DFT results

Compound	System	Theory	Remark	per-cell infrared absorption intensity summed over x and y in the surface plane [km/mol]
(101)-oriented alpha-cristobalite SiO2 with 4.9 Q3 Si-OH surface sites per nm²	band of the skeletal bend at CH bonded to two C and Ir (mixed with the skeletal bend at Ir bonded to four C and two O; the higher in wavenumber of 2 such; one mode per cell) at the reacting site after the step O-H* + Ir(EtCp)(cod) → O-Ir(cod)* + EtCpH (cod = 1,5-cyclooctadiene), 1.6 nm² cell	DFT-PBEsol	not checked against measurements; another conformer than in r2SCAN+rVV10; the product may have lower forms; rough, from few k-points	8.6